First-principles data

compound, space group, system, functional, remark, result
CsHF2, R-3m, -, HSE06, -, conduction-band effective mass 0.57 m_0
Al1 Ge1 O3, "P3̄1m, trigonal", -, HSE06, -, computed lowest direct band-gap energy E_dir 5.043 eV
TiSi4C5, I-4, -, HSE06, without LO-TO splitting, highest optical phonon frequency at Γ 835 cm⁻¹
Cu2 In1 Pt1, "I4/mmm, tetragonal", -, PET-MAD-S 1.6 (machine-learned potential), -, bulk elastic modulus 142 GPa
Ir3 Mg1 Ti2, "P4/mmm, tetragonal", -, vdW-DF3-opt2, -, density of electronic states g(E) within roughly 0.2 eV on either side of the Fermi level 0.596 states/eV per atom
AlB2-type NbB2, P6/mmm, +1.6% biaxial strain in the (10-10) plane, PET-OMAD-S (machine-learned potential), -, strain energy E_s 7.519 meV atom⁻¹; average in-plane stress (σ_xx + σ_yy)/2 (tensile > 0) 8.102 GPa
MnAsSe4, P-1, -, PBEsol+DMFT, -, maximum PM-phase persistent d-shell moment 2.771 μB; largest instantaneous d-shell magnetic moment 3.095 μB
Ba2 O6 Ru1 Sc1, "Fm3̄m, cubic", -, rev-vdW-DF2+SOC, not the ground state, magnetic moment 0.27 μB/atom
Br1 I2 Sc1, "Cm, monoclinic", -, BEEF-vdW, -, computed lowest direct band-gap energy E_dir 2.545 eV
Au1 Cu1 Hf1 In1, "F4̄3m, cubic", -, WC, -, density of electronic states g(E) within roughly 0.2 eV on either side of the Fermi level 0.332 states/eV per atom; mean Fermi speed 7.144 10⁵ m/s
Ca1 Cd3 Cl4 F4, "Pm, monoclinic", -, r2SCAN+D3(BJ), -, density ρ 4.285 g/cm³; mean nearest-neighbour (NN) spacing 2.391 Å; cell length a 6.717 Å; lattice constant b 3.864 Å; lattice parameter c 9.164 Å; lattice angle β of the conventional cell 104.2 deg
HgO, P63mc, -, r²SCAN, doubtful: two programs disagree under PBEsol, lattice parameter c 28.29 Å